Simulation summary

* CaMg5Ga2 in Immm, (010) surface, 12.6 Å film: PBEsol WF 3.26 eV
* Zr₃CoBi(001) surface in No. 11, 13.9 Å thick film: HSEsol (remark: doubtful: it includes the strain energy of another functional's geometry) γ_surf 1.37 J/m2
* FeN₄(110) surface in No. 2, 3.6 Å thick film: MACE-MPA-0 (machine-learned potential) γ_surf -1.23 J/m2
* Pd₆Al₅(001) surface in No. 71, 12.9 Å thick film: r2SCAN γ_surf 1.36 J/m2
* V3W3Cr2, (010) film, about 8 Å thick ({110} on the underlying tetragonal axes), with Nb for the outermost V: r2SCAN DOS within ~0.2 eV of EF 0.774 states/eV per atom
* YIr2GaSi in P4/nmm, (100) surface, 10.2 Å film: HSE12s DOS within ~0.2 eV of EF 0.499 states/eV per atom
* Ta₂W₂MoN₅ in No. 187, Zr atom occupying a Ta lattice site (Zr_Ta), site fraction 1/8: PBEsol (remark: doubtful: the cells may differ in a second way, such as a distortion that only some of them made, so their differences needn't come from the stated change) DOS within ~0.4 eV of EF 0.316 states/eV per atom
* VMo₆(0001) surface in No. 166, 18.8 Å thick film: r2SCAN γ_surf 3.20 J/m2
* Mn₂Fe₃Al₄, film with its surfaces parallel to the (10-10) planes, slab thickness of about 14 Å, indexed in the ordered cell, Al atoms nearest the surface replaced with In: r2SCAN (remark: doubtful) net magnetization 1.28 μB per atom
* Ag₃Al(11-20) surface in No. 166, 4.3 Å thick film: SG4 DOS within ~0.2 eV of EF 0.457 states/eV per atom
* UCu5 in F-43m: PBEsol a-axis lattice constant 6.909 angstrom [expt.: a = 7.02 Å (cF24)]
* ScPdCuSn in No. 216, neutral Pd on the Cu site (Pd_Cu), 32-atom supercell, referenced to the pure elements: r2SCAN ΔEf -0.94 eV
* stannite Cu₂HgSiTe₄ in No. 121, W atom occupying a Hg lattice site (W_Hg), site fraction 1/4: SevenNet-l3i5+D3(BJ) (machine-learned potential) substitutional energy 3.29 eV
* LaScAgGa(110) surface in No. 216, 12.6 Å thick film: HSE06 (remark: doubtful: it includes the strain energy of another functional's geometry) γ_surf 0.98 J/m2
* Pd3Au8 in C2/m: PBEsol (remark: without LO-TO splitting) highest-frequency Γ mode without LO–TO splitting 174 1/cm
* 2H-NbS₂, Pd atom occupying a Nb lattice site (Pd_Nb), site fraction 1/8: r²SCAN+D3(BJ) a-axis lattice constant 3.318 angstrom, lattice parameter c 12.01 angstrom, mean dopant–neighbour distance over the 6 closest atoms 2.516 angstrom, relative change in volume per atom -0.064 %
* Y₂Pt₃AuAl₄ in No. 115: HSE06 DOS within ~0.4 eV of EF 0.483 states/eV per atom
* Na₂LiRhH₆ in No. 225: r2SCAN calculated bandgap 3.43 eV
* Sr₂Ti₂O₅ in No. 123, neutral Sr-site vacancy (V_Sr) (8-fold site), 36 atoms/cell: r²SCAN+SOC DOS within ~0.4 eV of EF 0.355 states/eV per atom
* ordered Mg₀.₄Cd₀.₆S₀.₂Te₀.₈(010) surface in No. 8, 4.5 Å thick film: WC VBM depth below vacuum 5.77 eV
* InCu₃O₂ in No. 64: r2SCAN bulk modulus B0 59 GPa
* Mn3Fe4 in I4mm: MEAM (force field) bulk modulus B0 156 GPa
* Nb₄Ir₃Rh in No. 47, neutral B interstitial (Bᵢ), 32-atom supercell, referenced to the pure elements: PBEsol ΔEf -0.03 eV
* TiMnS₄ in No. 10: HSE12s calculated bandgap 0.00 eV
* LaZn₂GaAl in No. 44: mBEEF DOS within ~0.2 eV of EF 0.281 states/eV per atom
* Bi4Sb2S2Te7 in P1: PET-OMat-S+D3(BJ) (machine-learned potential) (remark: without LO-TO splitting) highest-frequency Γ mode without LO–TO splitting 219 1/cm
* La₂BiSbTe₂ in No. 115, W atom occupying a Bi lattice site (W_Bi), site fraction 1/4: HSE12 (remark: doubtful) total magnetization of the cell 5 μB
* WTi₇Si₅Ge₃ in No. 6: LDA DOS within ~0.4 eV of EF 0.634 states/eV per atom
* Mg2TaPd9 in P4/mmm, In substituting for Mg, 1 in 8: SevenNet-0 (machine-learned potential) substitutional energy 0.26 eV
* MnPdTe4 in C2/m, (010) surface, 8.0 Å film: PBEsol average distance from each atom to its closest neighbor 2.605 angstrom, slab thickness between the outermost nuclei 6.071 angstrom, smallest interatomic separation 2.558 angstrom
* tetragonal Heusler FeRh₂Sn(100) surface, 6.1 Å thick film: SOGGA net magnetization 0.96 μB per atom
* La₂AgCu(100) surface in No. 31, 9.4 Å thick film: BEEF-vdW WF 3.29 eV